Calculated properties

We ran transition-state theory on optB88-vdW//r²SCAN+rVV10 on the reaction O-H* + HfCpCl3 → O-HfCl3* + CpH (HfCpCl3 = trichloro(cyclopentadienyl)hafnium) at a full inhibitor layer of bis(dimethylamino)dimethylsilane (bound by SiMe2(NMe2)2 + H* → SiC4H12N* + C2H7N; 2.1 per nm²), less one molecule per cell, on amorphous SiO2 surface with an OH density of 4.1 nm⁻² (at a gas pressure of 10 Pa, in a 1.45 nm² simulation cell) (remark: not checked against measurements; one patch of a glass that a learned potential made; the reference layer relaxed to a lower form; the slab has a lower form; with estimated vibrations) and found that its log10 of the first-order rate constant for reaction of the adsorbed species, in s⁻¹, at 250 °C is -2.2.